GW (G₀W₀@HSE06) predicts that silicon carbide (SiC) (P3m1, #156) (+3% (11-20) biaxial strain, out-of-plane dimension fixed) has a calculated lowest direct bandgap of 4.098 eV. In experiments on unstrained SiC (3C, F-43m), the smallest direct gap is 6.0 eV (298 K). evGW0@r²SCAN predicts that HfZr2GeO8 (Cmm2) has a calculated lowest direct bandgap of 4.373 eV. DD-RSH-CAM gives Zn3HgCdTe5 (Imm2, #44) a calculated lowest direct bandgap of 1.693 eV. r²SCAN+D3(BJ)-ATM gives Li2ZrF6 (P-31m) a calculated lowest direct bandgap of 7.582 eV. HSE06 hybrid DFT predicts that Sr2ScO3Cl (P4/nmm) has a calculated lowest direct bandgap of 5.795 eV. B1WC gives sodium diselenide (NaSe) (C2/m, #12) (in the unit cell of NaS) a calculated lowest direct bandgap of 1.800 eV. CAM-B3LYP gives Sr3Ti2ZrO9 (P-3m1) a calculated lowest direct bandgap of 7.095 eV, a G_Hill of 113.2 GPa, a Hill Young's modulus EH of 282.4 GPa, a C11 of 337.5 GPa, a C12 of 112.5 GPa and a C13 of 114.4 GPa. HSE06 hybrid DFT predicts that In3Ga5N8 (P3m1, #156) has a calculated lowest direct bandgap of 1.440 eV. RS-DDH+SOC predicts that Al2BiLaO6 (Imm2, #44) has a calculated lowest direct bandgap of 4.889 eV. r2SCAN meta-GGA predicts that Sc4CaSrO8 (F-43m, #216) has a calculated lowest direct bandgap of 4.521 eV. AM05 gives SnGeSTe (R3m) (+1.6% biaxial strain in the (0001) plane) a calculated lowest direct bandgap of 0.178 eV. HSE12 predicts that HgBr3 (C2, #5) (remark: doubtful: it relaxed to a cell whose proportions differ from the given one's by over 8%) has a calculated lowest direct bandgap of 3.645 eV.